DFT results

crystal & case & theory & average interatomic distance in the bonds that stretch [Å] & bond-projected interatomic force constant in Cartesian coordinates [eV/Å²] & relative contribution of the named vibration to the band [%] \\
\hline
alpha-cristobalite SiO2 (101) surface carrying 4.9 × 10¹⁴ single silanols/cm² & band of the Si-O stretch of OH bonded to Si (mixed with the bend of OH bonded to Si; motion of the slab's own bonds; 6 modes per cell) at the reacting site before the step O-H* + SiMe3(NMe2) → O-SiMe3* + HNMe2, 1.6 nm² cell & r²SCAN+rVV10 & 1.630 & 26.3 & 54 \\